DFT results

Formula; System; Method; Remark; Average QTAIM charge of the Ge atoms directly bonded to it before the impulse [e]
H-capped Si0.5Ge0.5(100)-(2×1) surface (one H per dimer atom) in which 4.9 H per nm² have been exchanged for Cl; recoil ejection of Cl from the surface, kick along the outward normal to the Cl atom, which has 1 Cl-Ge bond to the surface and is outermost, 1.22 nm² cell at 0 K; r²SCAN; Bader's method divides the host's own bonds unreliably; 0.39